Relaxed structures from a DFT study of interstitial Ti at the 90° Shockley partial in Si (Fd-3m)

They can include metastable forms and reference structures, such as a clean host or a free molecule. Learned potentials proposed many of the starting structures, and made any amorphous part.

The defect in the dipole's cell (Si576Ti, charge +2), relaxed in r2SCAN:
577
Lattice="18.8433 -18.9121 -0.0004 21.0148 18.9121 -0.0003 0 0 15.3992" pbc="T T T"
Si 16.449 -13.004 0.033
Si 23.089 -12.98 0.044
Si 18.666 -12.21 0.033
Si 25.264 -12.139 0.043
Si 11.926 -9.859 0.023
Si 18.636 -9.851 -0.002
Si 25.243 -9.797 0.002
Si 7.479 -6.654 0.044
Si 9.71 -5.791 0.041
Si 35.848 0.384 0.042
Si 30.659 3.425 0.019
Si 30.69 5.828 0.018
Si 32.934 6.649 0.026
Si 26.253 9.062 0.003
Si 28.492 9.86 0.026
Si 15.2 12.14 0.037
Si 21.769 12.2 0.025
Si 17.386 12.936 0.006
Si 23.98 12.996 0.038
Si 17.319 15.271 0.019
Si 21.01 -16.15 0.084
Si 16.546 -15.362 0.068
Si 9.7 -3.374 0.063
Si 32.006 -2.957 0.109
Si 5.079 -2.748 0.095
Si 38.064 -0.414 0.085
Si 35.35 2.719 0.066
Si 8.642 2.899 0.129
Si 4.343 3.575 0.093
Si 23.886 15.355 0.071
Si 19.471 16.136 0.055
Si 4.742 -0.393 0.245
Si 2.486 0.404 0.163
Si 9.09 0.62 0.527
Si 32.527 -0.653 0.649
Si 11.357 0.626 1.426
Si 15.735 -0.402 1.703
Si 19.89 -3.557 1.849
Si 13.15 -3.479 1.826
Si 15.449 -2.748 1.829
Si 34.69 -0.602 1.802
Si 22.359 -0.393 1.807
Si 17.995 0.386 1.775
Si 24.596 0.423 1.791
Si 18.275 2.734 1.831
Si 11.77 2.909 1.788
Si 13.985 3.592 1.812
Si 15.273 -12.265 1.947
Si 15.27 -9.879 1.921
Si 21.952 -9.84 1.924
Si 28.521 -9.795 1.883
Si 17.507 -9.083 1.916
Si 10.812 -9.031 1.949
Si 24.152 -9.024 1.922
Si 30.755 -6.786 1.901
Si 17.548 -6.714 1.882
Si 24.178 -6.676 1.891
Si 13.086 -5.861 1.878
Si 19.782 -5.918 1.881
Si 26.391 -5.891 1.886
Si 26.469 -3.541 1.857
Si 28.685 -2.764 1.907
Si 22.124 -2.745 1.852
Si 28.825 -0.364 1.919
Si 24.935 2.763 1.864
Si 20.508 3.542 1.85
Si 27.225 3.511 1.874
Si 14.05 5.931 1.853
Si 20.627 5.899 1.88
Si 27.318 5.886 1.905
Si 16.26 6.686 1.876
Si 22.856 6.698 1.893
Si 9.684 6.798 1.869
Si 16.292 9.027 1.914
Si 22.901 9.06 1.92
Si 11.904 9.802 1.875
Si 18.489 9.83 1.917
Si 25.13 9.849 1.932
Si 18.466 12.18 1.949
Si 17.692 -16.155 1.992
Si 19.89 -15.353 1.999
Si 19.784 -12.997 1.961
Si 21.984 -12.196 1.962
Si 10.829 -6.625 1.954
Si 32.947 -6.037 1.984
Si 6.326 -5.886 1.974
Si 6.255 -3.514 2.008
Si 35.097 -2.903 1.961
Si 8.475 -2.65 2.023
Si 31.725 2.658 1.998
Si 5.437 2.769 2.028
Si 34.071 3.396 1.969
Si 7.564 3.663 2.04
Si 34.044 5.811 1.951
Si 7.505 5.995 1.973
Si 29.579 6.638 1.954
Si 29.604 9.04 1.954
Si 25.115 12.218 1.959
Si 20.658 12.985 1.955
Si 20.561 15.339 1.986
Si 22.75 16.146 2.003
Si 32.933 -3.715 2.095
Si 1.419 -0.408 2.083
Si 39.021 0.397 2.053
Si 5.811 0.422 2.192
Si 31.095 0.356 2.242
Si 8.089 -0.313 2.384
Si 12.371 -0.308 3.423
Si 14.663 0.4 3.604
Si 12.029 -2.651 3.743
Si 19.058 -0.41 3.714
Si 25.552 -0.399 3.745
Si 21.302 0.406 3.74
Si 14.989 2.744 3.731
Si 10.769 3.757 3.739
Si 18.625 -9.863 3.844
Si 14.163 -9.063 3.842
Si 20.843 -9.065 3.843
Si 27.421 -9.052 3.81
Si 14.196 -6.679 3.806
Si 20.874 -6.707 3.81
Si 27.424 -6.731 3.806
Si 29.64 -6.055 3.803
Si 16.45 -5.913 3.801
Si 23.089 -5.9 3.812
Si 29.673 -3.748 3.796
Si 16.548 -3.549 3.762
Si 23.185 -3.548 3.779
Si 18.809 -2.762 3.771
Si 25.404 -2.753 3.785
Si 27.741 0.43 3.787
Si 28.304 2.737 3.838
Si 21.586 2.755 3.778
Si 17.213 3.526 3.76
Si 23.84 3.557 3.794
Si 17.323 5.88 3.796
Si 23.958 5.917 3.819
Si 10.775 6.063 3.783
Si 12.994 6.737 3.781
Si 19.537 6.683 3.809
Si 26.208 6.691 3.835
Si 19.581 9.039 3.839
Si 13.003 9.06 3.807
Si 15.208 9.805 3.846
Si 21.792 9.841 3.85
Si 21.005 -16.156 3.93
Si 16.512 -15.386 3.895
Si 16.428 -13.022 3.874
Si 23.08 -12.993 3.892
Si 18.649 -12.225 3.876
Si 25.253 -12.159 3.892
Si 11.925 -9.864 3.869
Si 25.223 -9.825 3.85
Si 7.48 -6.654 3.895
Si 9.711 -5.791 3.892
Si 9.702 -3.374 3.913
Si 5.08 -2.75 3.943
Si 37.839 -0.426 3.912
Si 35.491 0.335 3.88
Si 35.297 2.708 3.886
Si 4.338 3.567 3.941
Si 30.684 5.826 3.906
Si 32.932 6.643 3.88
Si 26.252 9.067 3.857
Si 28.493 9.861 3.881
Si 15.193 12.133 3.904
Si 21.77 12.2 3.878
Si 17.365 12.962 3.883
Si 23.981 12.994 3.888
Si 17.289 15.308 3.936
Si 23.888 15.352 3.92
Si 19.445 16.148 3.91
Si 31.79 -2.87 3.983
Si 2.494 0.401 4.005
Si 8.643 2.898 3.978
Si 30.645 3.423 3.953
Si 4.748 -0.395 4.091
Si 31.158 -0.63 4.401
Si 9.09 0.619 4.376
Si 11.357 0.626 5.277
Si 28.967 -0.647 5.429
Si 15.736 -0.402 5.558
Si 17.995 0.385 5.636
Si 11.769 2.909 5.639
Si 28.519 -9.798 5.732
Si 30.741 -6.788 5.736
Si 17.557 -6.702 5.731
Si 24.151 -6.71 5.741
Si 13.088 -5.862 5.728
Si 19.79 -5.912 5.733
Si 26.355 -5.947 5.729
Si 19.895 -3.553 5.701
Si 26.403 -3.616 5.711
Si 13.152 -3.48 5.677
Si 28.607 -2.934 5.693
Si 15.451 -2.749 5.682
Si 22.129 -2.745 5.708
Si 22.342 -0.392 5.681
Si 24.568 0.425 5.689
Si 18.275 2.732 5.685
Si 24.924 2.766 5.727
Si 20.508 3.541 5.707
Si 13.983 3.594 5.663
Si 14.048 5.933 5.704
Si 20.626 5.899 5.733
Si 16.259 6.683 5.725
Si 22.855 6.699 5.749
Si 9.682 6.798 5.72
Si 11.902 9.807 5.73
Si 17.67 -16.158 5.824
Si 19.873 -15.362 5.839
Si 13.083 -13.028 5.805
Si 19.772 -13.006 5.806
Si 15.31 -12.222 5.798
Si 21.972 -12.21 5.809
Si 21.937 -9.857 5.773
Si 15.29 -9.85 5.77
Si 17.522 -9.066 5.766
Si 24.133 -9.051 5.771
Si 10.815 -9.033 5.799
Si 10.832 -6.626 5.804
Si 32.922 -5.992 5.812
Si 6.327 -5.887 5.825
Si 35.001 -2.778 5.842
Si 38.966 0.391 5.834
Si 27.209 3.535 5.764
Si 34.165 3.511 5.823
Si 27.312 5.902 5.77
Si 7.504 5.993 5.823
Si 29.576 6.648 5.825
Si 16.292 9.022 5.763
Si 29.605 9.046 5.812
Si 22.901 9.06 5.773
Si 18.488 9.828 5.767
Si 25.13 9.851 5.786
Si 18.465 12.178 5.799
Si 25.116 12.219 5.81
Si 20.654 12.993 5.801
Si 20.56 15.351 5.832
Si 22.75 16.149 5.844
Si 32.872 -3.658 5.884
Si 6.256 -3.515 5.857
Si 8.475 -2.65 5.873
Si 1.383 -0.409 5.886
Si 34.571 -0.439 5.924
Si 31.932 2.677 5.865
Si 5.436 2.767 5.876
Si 7.564 3.661 5.89
Si 5.812 0.421 6.039
Si 8.09 -0.313 6.235
Si 32.295 0.337 6.173
Si 12.371 -0.308 7.274
Si 28.012 0.32 7.405
Si 25.726 -0.4 7.535
Si 14.661 0.402 7.457
Si 29.658 -3.75 7.63
Si 16.554 -3.547 7.615
Si 23.199 -3.538 7.637
Si 18.817 -2.761 7.627
Si 12.029 -2.651 7.592
Si 25.418 -2.745 7.63
Si 19.06 -0.409 7.578
Si 21.304 0.404 7.612
Si 14.986 2.747 7.582
Si 28.383 2.668 7.634
Si 21.587 2.753 7.635
Si 17.211 3.525 7.611
Si 10.768 3.759 7.59
Si 17.322 5.879 7.646
Si 10.775 6.065 7.634
Si 12.993 6.742 7.635
Si 16.454 -12.994 7.727
Si 23.076 -12.996 7.74
Si 18.669 -12.207 7.728
Si 25.249 -12.161 7.741
Si 11.931 -9.854 7.722
Si 18.637 -9.848 7.696
Si 25.222 -9.828 7.7
Si 14.171 -9.055 7.693
Si 20.852 -9.055 7.695
Si 27.42 -9.052 7.661
Si 7.481 -6.652 7.748
Si 14.2 -6.674 7.658
Si 20.883 -6.697 7.663
Si 27.426 -6.733 7.654
Si 29.645 -6.053 7.652
Si 16.455 -5.91 7.653
Si 23.097 -5.893 7.663
Si 9.712 -5.792 7.741
Si 23.84 3.556 7.656
Si 30.713 5.804 7.746
Si 23.959 5.916 7.675
Si 19.535 6.684 7.66
Si 26.207 6.698 7.695
Si 32.948 6.659 7.732
Si 19.58 9.04 7.687
Si 13.001 9.064 7.658
Si 26.252 9.072 7.713
Si 15.205 9.816 7.683
Si 21.79 9.845 7.698
Si 28.494 9.863 7.737
Si 15.188 12.147 7.719
Si 21.768 12.204 7.722
Si 17.361 12.981 7.716
Si 23.979 12.999 7.736
Si 17.278 15.332 7.745
Si 20.996 -16.156 7.772
Si 16.554 -15.353 7.753
Si 9.703 -3.375 7.762
Si 31.79 -2.886 7.817
Si 5.079 -2.747 7.79
Si 37.97 -0.403 7.791
Si 2.463 0.397 7.829
Si 35.727 0.405 7.778
Si 35.357 2.757 7.752
Si 8.642 2.899 7.828
Si 30.718 3.389 7.768
Si 4.331 3.563 7.787
Si 23.887 15.358 7.766
Si 19.446 16.152 7.755
Si 4.729 -0.394 7.925
Si 31.336 -0.605 8.194
Si 9.092 0.621 8.225
Si 11.357 0.628 9.127
Si 29.094 -0.596 9.23
Si 15.732 -0.402 9.41
Si 13.15 -3.479 9.527
Si 28.668 -2.879 9.535
Si 15.45 -2.748 9.531
Si 22.422 -0.391 9.515
Si 17.991 0.386 9.491
Si 24.69 0.403 9.494
Si 18.271 2.734 9.537
Si 11.768 2.91 9.489
Si 13.981 3.598 9.515
Si 15.325 -12.209 9.65
Si 15.299 -9.84 9.622
Si 21.949 -9.845 9.624
Si 28.521 -9.794 9.583
Si 17.531 -9.057 9.618
Si 24.145 -9.036 9.621
Si 30.746 -6.775 9.586
Si 17.564 -6.695 9.584
Si 24.171 -6.692 9.591
Si 32.942 -6.011 9.647
Si 13.088 -5.86 9.579
Si 19.799 -5.905 9.586
Si 26.377 -5.917 9.575
Si 26.453 -3.578 9.556
Si 19.911 -3.547 9.558
Si 22.151 -2.739 9.564
Si 24.967 2.752 9.562
Si 20.504 3.542 9.557
Si 27.265 3.493 9.565
Si 14.046 5.938 9.557
Si 20.625 5.897 9.581
Si 27.334 5.872 9.602
Si 16.257 6.688 9.572
Si 22.852 6.701 9.597
Si 9.682 6.801 9.571
Si 16.29 9.028 9.601
Si 22.9 9.062 9.621
Si 11.902 9.818 9.584
Si 18.486 9.835 9.611
Si 25.128 9.855 9.636
Si 18.464 12.187 9.633
Si 20.657 12.993 9.648
Si 17.696 -16.144 9.685
Si 19.893 -15.35 9.695
Si 13.099 -13.012 9.658
Si 19.786 -12.995 9.66
Si 21.984 -12.199 9.661
Si 10.818 -9.03 9.651
Si 10.831 -6.625 9.655
Si 6.324 -5.881 9.673
Si 32.916 -3.687 9.69
Si 6.255 -3.51 9.705
Si 35.035 -2.779 9.67
Si 8.475 -2.649 9.721
Si 34.725 -0.422 9.726
Si 39.042 0.41 9.717
Si 31.979 2.663 9.706
Si 5.431 2.769 9.724
Si 34.193 3.532 9.677
Si 7.56 3.663 9.739
Si 7.503 5.994 9.673
Si 29.596 6.628 9.664
Si 29.612 9.035 9.659
Si 25.114 12.223 9.659
Si 20.562 15.348 9.674
Si 22.753 16.15 9.695
Si 1.429 -0.402 9.759
Si 32.498 0.339 9.943
Si 5.804 0.422 9.877
Si 8.085 -0.312 10.076
Si 12.365 -0.308 11.123
Si 28.095 0.342 11.241
Si 14.655 0.401 11.305
Si 12.027 -2.651 11.442
Si 19.083 -0.408 11.416
Si 25.792 -0.392 11.402
Si 21.341 0.402 11.437
Si 14.986 2.744 11.43
Si 10.766 3.76 11.44
Si 18.644 -9.842 11.548
Si 14.172 -9.054 11.544
Si 20.86 -9.048 11.546
Si 27.428 -9.035 11.511
Si 14.201 -6.673 11.509
Si 20.895 -6.69 11.515
Si 27.44 -6.711 11.503
Si 29.652 -6.011 11.501
Si 16.455 -5.908 11.503
Si 23.113 -5.883 11.514
Si 29.706 -3.695 11.484
Si 16.554 -3.545 11.463
Si 23.232 -3.528 11.494
Si 18.816 -2.758 11.473
Si 25.465 -2.73 11.485
Si 28.402 2.684 11.484
Si 21.597 2.753 11.475
Si 17.208 3.531 11.461
Si 23.854 3.548 11.482
Si 17.319 5.885 11.495
Si 23.963 5.91 11.514
Si 10.774 6.067 11.484
Si 12.991 6.748 11.489
Si 19.535 6.684 11.505
Si 26.215 6.681 11.525
Si 19.581 9.038 11.529
Si 13.001 9.074 11.511
Si 15.211 9.808 11.532
Si 21.79 9.844 11.546
Si 21.007 -16.15 11.63
Si 16.566 -15.347 11.609
Si 16.461 -12.988 11.581
Si 23.084 -12.987 11.593
Si 18.677 -12.202 11.581
Si 25.257 -12.151 11.592
Si 11.933 -9.853 11.574
Si 25.231 -9.815 11.551
Si 7.478 -6.65 11.592
Si 9.71 -5.79 11.591
Si 9.7 -3.373 11.613
Si 31.873 -2.929 11.628
Si 5.082 -2.746 11.641
Si 35.774 0.408 11.626
Si 35.371 2.757 11.606
Si 30.743 3.364 11.613
Si 4.34 3.572 11.642
Si 30.726 5.79 11.593
Si 32.955 6.659 11.583
Si 26.255 9.061 11.554
Si 28.492 9.866 11.575
Si 15.205 12.134 11.557
Si 21.771 12.202 11.57
Si 17.374 12.973 11.562
Si 23.981 12.998 11.586
Si 17.296 15.323 11.58
Si 23.89 15.356 11.616
Si 19.462 16.149 11.605
Si 38.01 -0.403 11.653
Si 2.507 0.408 11.689
Si 8.639 2.901 11.677
Si 4.755 -0.39 11.782
Si 31.55 -0.629 11.885
Si 9.081 0.621 12.074
Si 29.429 -0.516 12.936
Si 11.35 0.626 12.975
Si 15.736 -0.402 13.252
Si 17.996 0.387 13.324
Si 24.691 0.412 13.334
Si 11.766 2.908 13.338
Si 28.524 -9.785 13.431
Si 17.562 -6.697 13.433
Si 24.189 -6.671 13.445
Si 30.758 -6.749 13.425
Si 13.087 -5.861 13.428
Si 19.797 -5.905 13.433
Si 26.402 -5.882 13.426
Si 13.149 -3.479 13.376
Si 19.906 -3.547 13.401
Si 26.503 -3.535 13.43
Si 28.726 -2.779 13.393
Si 15.448 -2.748 13.379
Si 22.145 -2.738 13.404
Si 22.423 -0.39 13.36
Si 18.276 2.735 13.381
Si 24.952 2.758 13.406
Si 20.51 3.543 13.399
Si 27.241 3.494 13.4
Si 13.981 3.592 13.362
Si 14.048 5.931 13.402
Si 20.626 5.9 13.428
Si 27.327 5.874 13.447
Si 16.256 6.689 13.425
Si 22.856 6.698 13.44
Si 9.685 6.807 13.422
Si 11.902 9.831 13.441
Si 17.698 -16.145 13.543
Si 13.094 -13.026 13.51
Si 19.79 -12.99 13.513
Si 15.321 -12.216 13.502
Si 21.989 -12.191 13.513
Si 15.295 -9.845 13.473
Si 21.958 -9.835 13.476
Si 17.528 -9.06 13.468
Si 10.814 -9.03 13.499
Si 24.157 -9.019 13.472
Si 10.83 -6.625 13.504
Si 32.969 -6.039 13.497
Si 6.324 -5.884 13.523
Si 32.959 -3.724 13.518
Si 35.071 -2.798 13.518
Si 34.192 3.511 13.533
Si 7.507 6 13.524
Si 29.581 6.645 13.488
Si 16.29 9.031 13.457
Si 29.605 9.045 13.496
Si 22.901 9.059 13.468
Si 18.492 9.821 13.456
Si 25.13 9.849 13.481
Si 18.474 12.167 13.475
Si 25.114 12.219 13.508
Si 20.663 12.986 13.499
Si 20.572 15.34 13.524
Si 22.76 16.148 13.545
Si 19.895 -15.346 13.551
Si 6.253 -3.512 13.557
Si 8.473 -2.649 13.573
Si 1.459 -0.401 13.606
Si 34.776 -0.437 13.559
Si 39.087 0.415 13.562
Si 31.971 2.649 13.582
Si 5.437 2.772 13.578
Si 7.564 3.666 13.591
Si 5.806 0.424 13.742
Si 32.503 0.315 13.822
Si 8.085 -0.311 13.935
Si 12.369 -0.308 14.97
Si 27.962 0.347 15.212
Si 14.661 0.4 15.151
Si 16.55 -3.549 15.31
Si 23.202 -3.536 15.335
Si 18.811 -2.76 15.317
Si 12.027 -2.651 15.292
Si 25.425 -2.736 15.332
Ti 30.077 -1.07 15.259
Si 19.067 -0.409 15.256
Si 25.705 -0.396 15.286
Si 21.317 0.404 15.272
Si 14.989 2.744 15.278
Si 28.341 2.69 15.337
Si 21.592 2.754 15.323
Si 17.212 3.529 15.308
Si 23.848 3.553 15.332
Si 10.768 3.758 15.289
Si 17.322 5.883 15.345
Si 10.777 6.064 15.332
Si 12.995 6.737 15.332
Si 14.164 -9.061 15.393
Si 20.853 -9.053 15.395
Si 27.449 -9.014 15.362
Si 14.197 -6.678 15.358
Si 20.885 -6.697 15.362
Si 27.453 -6.674 15.358
Si 29.693 -6.005 15.367
Si 16.45 -5.912 15.351
Si 23.101 -5.888 15.362
Si 29.729 -3.643 15.373
Si 23.961 5.914 15.363
Si 19.536 6.686 15.357
Si 26.213 6.684 15.374
Si 19.579 9.042 15.385
Si 13.007 9.06 15.353
Si 15.211 9.81 15.392
Si 21.792 9.841 15.397
